DFT results

| compound | symmetry | case | functional | ionization energy [eV] | lab value |
|---|---|---|---|---|---|
| orthorhombic tridymite (SiO2) | C2221 | (110) surface, 4.4 Å film | PBE | 8.33 | SiO2 (amorphous): ionisation energy = 9.4 eV |
| (010)-oriented HfSnO4 surface | Cmmm | slab thickness = 10.3 Å | PBEsol | 7.01 | - |